Calculated properties

Task: estimate the DFT-r2SCAN result for the (01-12) surface of Ti2TaMo2 in R-3m, rhombohedral.
Answer: specific surface energy 2.69 J/m2

Q: What does DFT-PBEsol give for the (111) surface of VCr in Pm-3m, cubic (no spin)?
A: The specific surface energy is 3.56 J/m2.

Q: What does DFT-r2SCAN give for the (101) surface of NaBa17Cr12S36 in C2?
A: The specific surface energy is 0.67 J/m2.

Q: What does DFT-r2SCAN give for the (010) surface of Ra3In2(PO4)4 in P21/c?
A: The specific surface energy is 0.74 J/m2.

Q: What does DFT-r2SCAN give for the (001) surface of BaCrO4 in I4_1/a, tetragonal (no spin)?
A: The specific surface energy is 0.40 J/m2.

Task: estimate the r2SCAN+rVV10 result for the (110) surface of Rh2NbIn in Fm-3m.
Answer: specific surface energy 1.68 J/m2

Task: estimate the DFT-r2SCAN result for the (0001) surface of Zr3SiC2 in P63/mmc.
Answer: specific surface energy 2.22 J/m2

Task: estimate the r2SCAN+U result for the (10-3) surface of Li3Ni5O10 in P1, triclinic (remark: may be polar).
Answer: specific surface energy 0.89 J/m2

Q: What does DFT-r2SCAN give for the (102) surface of NbPt3 in Pmmn?
A: The specific surface energy is 2.22 J/m2.

Task: estimate the DFT-r2SCAN result for the (112) surface of LuPt2Si2 in I4/mmm.
Answer: specific surface energy 1.37 J/m2

Q: What does DFT-r2SCAN give for the (201) surface of Y8Sc7GaO24 in P-1, triclinic?
A: The specific surface energy is 1.32 J/m2.

Q: What does DFT-r2SCAN give for the (001) surface of Zn5SeS4 in I-4m2, tetragonal?
A: The specific surface energy is 0.71 J/m2.

Task: estimate the DFT-PBEsol result for the (111) surface of Mg7CrTa16O48 in Fmmm, orthorhombic.
Answer: specific surface energy 1.32 J/m2

Task: estimate the DFT-PBEsol result for the (201) surface of TaNb6Sb in Pm-3.
Answer: specific surface energy 2.48 J/m2

Task: estimate the r2SCAN+rVV10 result for the (11-1) surface of AgInSeS in Cc, monoclinic.
Answer: specific surface energy 0.50 J/m2

Task: estimate the DFT-r2SCAN result for the (110) surface of zinc-blende AlP.
Answer: specific surface energy 1.04 J/m2

Q: What does DFT-r2SCAN give for the (110) surface of K2ZnSiTe4 in I-42m, tetragonal?
A: The specific surface energy is 0.20 J/m2.

Task: estimate the DFT-r2SCAN result for the (102) surface of Ca3Al2O6 in I4/mmm.
Answer: specific surface energy 1.28 J/m2

Q: What does DFT-r2SCAN give for the (103) surface of Co4Ga3Ge in P4/mmm, tetragonal?
A: The specific surface energy is 1.50 J/m2.

Task: estimate the r2SCAN+rVV10 result for the (11-1) surface of K2WO4 in C2/m, monoclinic.
Answer: specific surface energy 0.37 J/m2

Q: What does DFT-r2SCAN give for the (110) surface of CoBe3 in I4/mmm, tetragonal?
A: The specific surface energy is 2.88 J/m2.

Q: What does DFT-r2SCAN give for the (110) surface of ZnNiGeO4 in P4_122, tetragonal?
A: The specific surface energy is 1.31 J/m2.

Q: What does DFT-r2SCAN give for the (21-30) surface of SrPd2Zn3 in P6/mmm, hexagonal?
A: The specific surface energy is 1.03 J/m2.

Q: What does DFT-r2SCAN give for the (11-21) surface of NiPdP in P-62m, hexagonal (no spin)?
A: The specific surface energy is 0.86 J/m2.